First-principles data

compound, symmetry, theory, result
NaPH2Se2, C2/m, r2SCAN+rVV10, layer thickness d (between outermost atomic centres) 4.66 Å; bulk interlayer spacing 6.42 Å; distance of closest approach between atoms of different layers 2.40 Å
Pd3V2S8, "P-3m1, No. 164", r2SCAN+rVV10, layer thickness d (between outermost atomic centres) 8.09 Å; monolayer strain on release from the crystal -2.2 %; bulk interlayer spacing 6.35 Å; distance of closest approach between atoms of different layers 3.13 Å
YbCd(OH)2Br2, "P3m1, No. 156", r2SCAN+rVV10, layer thickness d (between outermost atomic centres) 8.68 Å; monolayer strain on release from the crystal -0.5 %; bulk interlayer spacing 10.35 Å; distance of closest approach between atoms of different layers 2.84 Å
ScPSe3S, "P-1, No. 2", r2SCAN+rVV10, layer thickness d (between outermost atomic centres) 5.20 Å; bulk interlayer spacing 6.92 Å; distance of closest approach between atoms of different layers 3.62 Å
MnVTe4, "P2/m, No. 10", r2SCAN+rVV10, layer thickness d (between outermost atomic centres) 3.30 Å; bulk interlayer spacing 6.23 Å; distance of closest approach between atoms of different layers 3.73 Å
Nb3WSe8, "Cm, No. 8", r2SCAN+rVV10, layer thickness d (between outermost atomic centres) 3.40 Å; monolayer strain on release from the crystal 0.0 %; bulk interlayer spacing 6.45 Å; distance of closest approach between atoms of different layers 3.64 Å
GaGeSbSe, "P3m1, No. 156", r2SCAN+rVV10, layer thickness d (between outermost atomic centres) 4.75 Å; monolayer strain on release from the crystal -0.5 %; bulk interlayer spacing 8.05 Å; distance of closest approach between atoms of different layers 4.03 Å
Ba2Ni2Si, "R-3m, No. 166", r2SCAN+rVV10, layer thickness d (between outermost atomic centres) 5.16 Å; monolayer strain on release from the crystal 0.4 %; bulk interlayer spacing 9.22 Å; distance of closest approach between atoms of different layers 3.99 Å